Simulation summary

HCOOH(ads) → HCO(ads) + OH(ads) on Rh(100) / RPBE//rev-vdW-DF2 / activation barrier from the adsorbed reactant: 0.67 eV / energy of the transition state relative to the gas-phase reactant: 0.50 eV
gaseous ZrMe, name: methylzirconium / G0W0@ωB97X-D3(BJ)//ωB97X-D3(BJ) (remark: not checked against measurements; a ground state's spin is unsure) / binding energy of occupied level 1 (counted from the highest, with levels of like energy grouped): 6.0 eV / binding energy of occupied level 2 (counted from the highest, with levels of like energy grouped): 6.6 eV / binding energy of occupied level 3 (counted from the highest, with levels of like energy grouped): 7.0 eV / binding energy of occupied level 4 (counted from the highest, with levels of like energy grouped): 10.0 eV / binding energy of occupied level 5 (counted from the highest, with levels of like energy grouped): 13.9 eV / binding energy of occupied level 6 (counted from the highest, with levels of like energy grouped): 21.6 eV
bimolecular gas-phase exchange TaI5 + SiCl4 → TaClI4 + SiCl3I / ωB97M-V//ωB97X-D3(BJ) (remark: not checked against measurements) / activation enthalpy at 298 K (from separated reactants, singlet path): 93.2 kJ/mol
zinc-blende GaP [F-43m], Au on Ga's site, charge -1, spin 1/2, about Cs symmetry, nucleus: P with 4 Ga at 2.35 to 2.37 Å, 3.84 Å from the atom with the most spin / PBEsol on HSE06 geometries / net spin on the atom (in its Voronoi cell): 0.018 electrons
clean β-Si3N4(0001) surface, surface Si atom (bonded to 3 N, and to N of the adsorbate; 0.3 Å below the adsorbate-free surface's top heavy atom) beside intact adsorbed N2O, 0.67 nm⁻² coverage / r2SCAN+rVV10 (remark: the surface is metastable, as it has a lower form) / shortest bond length Si-N: 1.61 Å / longest bond length Si-N: 1.81 Å / bond length Si-N (to the adsorbate): 2.16 Å
ZrSiO4 [I41/amd], Al on Si's site next to interstitial H, charge -1, spin 1/2, about C1 symmetry, nucleus: Zr with 8 O at 2.17 to 2.34 Å and 1 H at 2.49 Å, with the most spin / r2SCAN on HSE06 geometries (remark: hardly checked against measurements for such a metal; this charge is never the stable one; much of the isotropic part may be the PAW potential's error; the isotropic part is numerically unsure by about 3 MHz; the orbital term is left out, and may be large; the isotropic part lacks core polarization; in a test radical the isotropic part was over 25% off the all-electron value) / isotropic ⁹¹Zr hyperfine coupling a: 158 MHz
monoclinic HfO2, fluorine-lanthanum pair (F_O–La_Hf), charge +1, spin 1/2, on the O site with 3 Hf at a mean 2.08 Å, about C1 symmetry, nucleus: Hf with 7 O at 2.02 to 2.46 Å, 2.04 Å from the atom with the most spin / r2SCAN on HSE06 geometries / net spin on the atom (in its Voronoi cell): -0.012 electrons
W [Im-3m, cubic], He_i at the ⟨100⟩ edge dislocation, b = ⟨100⟩, line direction ⟨011⟩, slip plane (011), defect spacing of 8.9 Å along the line / PBEsol (remark: the same calculation in r2SCAN missed its lab check) / binding energy to the dislocation (positive if they attract): 3.79 eV
HfO2/SiO2/(001) Si heterostructure, O atom (bonded to 2 Si at 1.62 Å with an angle of 147°; 3.4 Å from the defect's centre; 2.5 Å into the amorphous SiO2 from the Si/SiO2 interface at the channel's upper face) at a Si dangling bond (backed by two Si and one O) with added NH2 (charge 0; 0.2 Å into the amorphous SiO2 from the Si/SiO2 interface at the channel's upper face) in a stack / HSE06 ΔSCF (remark: atoms' shifts narrowly missed their lab check; one small model of the interface) / core-level O 1s binding-energy shift (relative to the mean line inside the amorphous SiO2 on the channel's upper face without the defect): 0.10 eV
4H-SiC (P63mc) doped with oxygen to 1.3×10²¹ cm⁻³ (2.78% of the silicon sites), periodic array of neutral dopants, hexagonal site beside 4 C, at the undoped r2SCAN lattice, site symmetry m, no SOC / HSE06 on r2SCAN geometries (remark: not checked against measurements; another form is close in energy, and other methods may prefer it) / shift on doping of the lowest level into which the conduction band edge splits (majority spin): 0.090 eV / spectral weight of the lowest level into which the conduction band edge splits (majority spin): 61 % / shift on doping of the second-lowest level into which the conduction band edge splits (majority spin): 0.346 eV / spectral weight of the second-lowest level into which the conduction band edge splits (majority spin): 33 %
gaseous Ru(NH2)F4 / ωB97X-D3(BJ) / dipole moment: 4.13 D
indium zinc oxide (amorphous, 1 In per 2 Zn), O atom (neighbours Zn at 1.95 Å (which has 4 O), Zn at 1.97 Å (4 O), In at 2.17 Å (5 O), In at 2.48 Å (6 O)), sample 6, generated by quenching, no defect introduced / HSE06 ΔSCF on r2SCAN geometries (remark: not checked against measurements; a learned potential made the glass) / core-level O 1s binding-energy shift (relative to its element's mean in the defect-free film): -0.31 eV